Calculated properties

When Cu2 Mg1 N1 Zn1 (P4/mmm, tetragonal) is calculated with r2SCAN, the formation energy is 0.30 eV/atom. In the lab, unstrained SiC (cubic, F-43m) shows a smallest direct gap of 6.0 eV (300 K). We ran HSE06 on 15R-carborundum (R3m, rhombohedral) (sheared by +0.75% between the [11-20] and [1-100] axes) and found that its computed smallest direct gap is 4.294 eV. We ran r2SCAN on Co1 Ni1 Pt1 Si3 (Pmm2, orthorhombic) ((100)-plane biaxial strain: +1%, cell clamped out of plane) and found that its density of states within about 0.2 eV of the Fermi level is 0.527 states/eV per atom, its energy relative to the unstrained cell is 3.029 meV/atom and its mean in-plane stress, positive in tension is 3.667 GPa. When Bi2 Ca1 O6 (P-31m, trigonal) is calculated with HLE17, the electron effective mass is 0.49 m_e. We ran EAM (force field) on Ag1 Cu3 (Pmmn, orthorhombic) and found that its volume is 13.6 Å³/atom. We ran MACE-MPA-0 (machine-learned potential) on Ga1 O3 Sb1 (Cm, monoclinic) and found that its formation energy is -1.68 eV/atom. We ran PBEsol on Ag1 Ni2 S4 (P2/m, monoclinic) (at 6 GPa) and found that its computed band gap is 0.00 eV. When Cu3 Sn1 (P6_3/mmc, hexagonal) (biaxial ε∥ = +1.2%, (11-20) plane) is calculated with PBEsol, the reflectance at 589 nm is 64.87 %, the refractive index at 589 nm is 2.863, the extinction coefficient at 589 nm is 4.204, the refractive index at 193 nm is 1.123 and the extinction coefficient at 193 nm is 2.138.